First-principles data

| formula | symmetry | case | functional | result |
|---|---|---|---|---|
| Bi₅As₄Te | No. 71 | at 3 GPa | PBEsol | average DOS within approximately ±0.2 eV of the Fermi level 0.326 states/eV per atom |
| Al₂Cu₂AgRh₃ | No. 47 | uniaxial strain ∥ [010]: +1.6% | AM05 | average DOS within approximately ±0.2 eV of the Fermi level 0.378 states/eV per atom |
| Mo2TaNbAs6 | Cm | - | vdW-DF3-opt2 | average DOS within approximately ±0.2 eV of the Fermi level 0.445 states/eV per atom |
| NbLi₃O₄ | No. 139 | - | r2SCAN | theoretical band gap E_g 1.62 eV |